RPA@PBEsol predicts that tetragonal Cr1 N1 Ni2 Pt1 (P4/mmm) (remark: doubtful: it includes the strain energy of another functional's geometry) has an energy of mixing from Ni3PtN and Cr3PtN in the Pm-3m structure of -34.98 meV/atom.